Computed values

Q: What does DFT (r2SCAN) give for As-site Ge (Ge_As) (site 1 of 2) in In8N3As5 [I-4m2] (on 1 of 10 sublattice sites)?
A: The density of states within about 0.4 eV of the Fermi level is 0.184 states/eV per atom.

Task: estimate the hybrid DFT (HSE06) result for BaAu4As2 [C2/m] (remark: doubtful: it includes the strain energy of another functional's geometry).
Answer: formation energy -0.33 eV/atom